Within HSE06, Ir(i) in beta-Si3N4 (charge +1, spin 1, about S6 symmetry, nucleus: Si with 4 N at 1.71 to 1.76 Å, 2.81 Å from the atom with the most spin, mean of 6 alike) (remark: the isotropic part lacks core polarization) is found to have a smallest-magnitude principal value of the ²⁹Si hyperfine tensor of -0.37 MHz, a middle principal silicon-29 HFC value by magnitude of 1.14 MHz and a silicon-29 hyperfine interaction along the principal axis of strongest coupling of 1.18 MHz.

The Sc(Si)–Al(Si) complex in 4H-SiC (4H polytype, charge -1, spin 1/2, on the hexagonal site of Si and the quasi-cubic site of Si, about Cs symmetry, nucleus: Si with 4 C at 1.85 to 1.91 Å, 3.36 Å from the atom with the most spin, mean of 2 alike) was studied in HSE06 (remark: the isotropic part lacks core polarization), where its smallest-magnitude principal value of the ²⁹Si hyperfine tensor equals 0.57 MHz, its middle principal silicon-29 HFC value by magnitude equals 1.57 MHz and its silicon-29 hyperfine interaction along the principal axis of strongest coupling equals 1.91 MHz.

Within HSE06, the Si(B)–C(N) complex in zinc blende BN (charge +1, spin 1/2, about C3v symmetry, nucleus: Si with 3 N at 1.69 Å and 1 C at 1.74 Å, part of the defect, 1.74 Å from the atom with the most spin) (remark: probably depends on the cell's size; the isotropic part lacks core polarization) is found to have a smallest-magnitude principal value of the ²⁹Si hyperfine tensor of -52.2 MHz, a middle principal silicon-29 HFC value by magnitude of -52.2 MHz and a silicon-29 hyperfine interaction along the principal axis of strongest coupling of -107 MHz.

Within HSE06, Pt on Si's site next to S on Si's site in diamond cubic Si (Fd-3m) (charge 0, spin 1, about C3v symmetry, nucleus: Si with 4 Si at 2.35 to 2.36 Å, 5.81 Å from the atom with the most spin, mean of 3 alike) (remark: the ground state is unsure; sensitive to the k-mesh; the isotropic part lacks core polarization) is found to have a smallest-magnitude principal value of the ²⁹Si hyperfine tensor of -5.28 MHz, a middle principal silicon-29 HFC value by magnitude of -5.33 MHz and a silicon-29 hyperfine interaction along the principal axis of strongest coupling of -6.80 MHz.

Tc(Si) in α-quartz SiO2 (No. 154) (charge 0, spin 1/2, about C2 symmetry, nucleus: Si with 4 O at 1.60 to 1.62 Å, 3.16 Å from the atom with the most spin, mean of 2 alike) was studied in HSE06 (remark: the ground state is unsure; the isotropic part lacks core polarization), where its smallest-magnitude principal value of the ²⁹Si hyperfine tensor equals 0.01 MHz, its middle principal silicon-29 HFC value by magnitude equals -0.67 MHz and its silicon-29 hyperfine interaction along the principal axis of strongest coupling equals -2.45 MHz.